Q: What does HSE06 give for a Mg-on-Al substitution next to a Hf-on-Al substitution in wurtzite aluminum nitride (P63mc, #186) (charge -1, spin 1/2, about Cs symmetry, nucleus: Al with 4 N at 1.89 to 1.93 Å, 2.98 Å from the atom with the most spin, mean of 2 alike)?
A: The aluminum-27 nuclear quadrupole coupling eQV_zz/h is -1.50 MHz, the electric field gradient asymmetry parameter is 0.35, the atomic spin population (Voronoi partitioning) is 0.123 electrons, the site-projected net spin of s character (PAW sphere) is 0.002 electrons, the PAW-sphere p spin population of the atom is 0.015 electrons and the Nd↑ − Nd↓ in the atom's PAW sphere is 0.013 electrons.